{"formula": "trigonal Sb2Br9", "sg": "P-3m1", "xc": "r2SCAN+rVV10, from the Fermi surface", "average plasma frequency [eV]": 1.57}
{"formula": "Ca5Al2Bi6", "sg": "Pbam", "xc": "r2SCAN+rVV10, from the Fermi surface", "average plasma frequency [eV]": 1.73}